Task: estimate the DFT-HSE06 result for CsNaThO3 in P21/m.
Answer: computed lowest direct bandgap 4.34 eV, bandgap calculated with spin–orbit coupling (SOC) 4.05 eV and computed lowest direct energy gap with spin–orbit effects 4.08 eV

Q: What does DFT-r2SCAN give for orthorhombic yttrium indium boride Y2InB2 in Cmmm, orthorhombic?
A: The volume-specific absorption cross-section σ_abs/V of a small sphere in H₂O (400–700 nm) is 18 μm²/μm³ and the volume-specific absorption cross-section σ_abs/V of a small sphere in H₂O (700–1350 nm) is 6.5 μm²/μm³.

Q: What does DFT-r2SCAN give for tetragonal intermetallic LaNiRhGa2 in P4/nmm, tetragonal?
A: The spectral width of the hyperbolic regime is 0.00 eV and the average interband ε₂ between 800 and 2500 nm is 43.

Task: estimate the DFT-r2SCAN result for LiAg in I41/amd.
Answer: Re εr at 633 nm wavelength -16 and imaginary part of the dielectric function at 633 nm 7.5

Task: estimate the DFT-r2SCAN result for tetragonal lanthanum rhodium gold antimonide La2Rh4AuSb3 in P-4m2, tetragonal.
Answer: average QTAIM atomic volume of La 21.9 Å3, average QTAIM atomic volume of Rh 20.6 Å3, average QTAIM atomic volume of Au 21.2 Å3 and average QTAIM atomic volume of Sb 22.0 Å3

Q: What does r²SCAN+rVV10 give for tetragonal barium tin antimonide BaSnSb in P4/nmm, tetragonal?
A: The ωp is 3.60 eV, the RMS Fermi velocity is 6.57 ×10⁵ m/s, the figure of merit ρ0λ is 28.2 ×10⁻¹⁶ Ω m², the minimum plasma frequency is 2.50 eV, the ωp,max is 4.05 eV and the ρλ along the most favorable axis is 24.9 ×10⁻¹⁶ Ω m².

Task: estimate the DFT-r2SCAN result for cubic intermetallic Sc7Bi in Fm-3m, cubic.
Answer: net spin moment with SOC 3.05 μB per formula unit

Task: estimate the DFT-r2SCAN result for Y3Ni4P4 in Immm.
Answer: volume-specific absorption cross-section σ_abs/V of a small sphere in H₂O (400–700 nm) 17 μm²/μm³ and volume-specific absorption cross-section σ_abs/V of a small sphere in H₂O (700–1350 nm) 7.5 μm²/μm³